Calculated properties

three-step thermal ALD of W on the W(110) surface with sequential W(C<sub>6</sub>H<sub>6</sub>)<sub>2</sub>, O<sub>2</sub> and NH<sub>3</sub> exposures, doses: 10 Pa for 2 s then 100 Pa for 10 s then 100 Pa for 10 s, with 5 s purges by a mean-field microkinetic model on RPBE//rev-vdW-DF2 (worse than guessing on published processes) (remark: this model missed its lab check; the model has no sink for the precursor's carbon, so any that stays limits growth; saturation is unsure, as dense layers rebuild the surface; no growth of W, with solid WO3 favoured; that may be false, as this functional puts deposition too far uphill) => net GPC (W, 100 °C) 0.00 atoms/nm²